Calculated properties

| Compound | Space group | System | Functional | Remark | Local p-channel spin population (PAW-sphere projection) [electrons] |
|---|---|---|---|---|---|
| α-quartz SiO₂ | - | point defect Bᵢ, charge +2, spin 1/2, about C1 symmetry, nucleus: O with 1 B at 1.54 Å and 2 Si at 1.71 to 1.76 Å, 1.54 Å from the atom with the most spin | DFT-HSE06 | this charge is never the stable one | 0.019 |
| baddeleyite-type HfO₂ | - | C_{O}-v_{O}, charge -1, spin 1/2, on the O site with 4 Hf at a mean 2.20 Å and the O site with 3 Hf at a mean 2.08 Å, about C1 symmetry, nucleus: O with 3 Hf at 2.05 to 2.14 Å, 3.61 Å from the atom with the most spin | DFT-HSE06 | - | 0.012 |
| rock-salt MgO | - | point defect Oᵢ, charge -1, spin 1/2, about D3d symmetry, nucleus: O with 6 Mg at 2.00 to 2.25 Å, 2.47 Å from the atom with the most spin, mean of 6 alike | DFT-HSE06 | this charge is never the stable one | 0.010 |
| β-Si₃N₄ | - | point defect Ti_{Si}, charge -1, spin 1/2, about Cs symmetry, nucleus: N with 2 Si at 1.67 Å and 1 Ti at 1.94 Å, 1.94 Å from the atom with the most spin | DFT-HSE06 | - | -0.006 |
| InGaZnO4 | P2/m | vacancy of O next to a vacancy of Zn, Ga and Zn ordered in rows, charge +1, spin 1/2, on the O site with 2 Ga and 2 Zn at a mean 1.99 Å, about C1 symmetry, nucleus: O with 3 In at 2.21 to 2.22 Å, with the most spin | DFT-HSE06 | - | 0.664 |
| alpha-Al₂O₃ | R3̄c | Cl_{O}-v_{O}, charge 0, spin 1/2, about C1 symmetry, nucleus: O with 3 Al at 1.78 to 1.86 Å, 2.56 Å from the atom with the most spin | DFT-HSE06 | - | 0.035 |
| orthorhombic Si₂N₂O | Cmc2₁ | point defect v_{O}, charge -1, spin 1/2, about C1 symmetry, nucleus: N with 3 Si at 1.71 to 1.83 Å, 3.52 Å from the atom with the most spin | DFT-HSE06 | - | 0.017 |
| wurtzite GaN | - | point defect Feᵢ, charge +3, spin 5/2, about C3v symmetry, nucleus: N with 1 Fe at 1.94 Å and 4 Ga at 2.05 to 2.15 Å, 1.94 Å from the atom with the most spin, mean of 3 alike | DFT-HSE06 | - | 0.164 |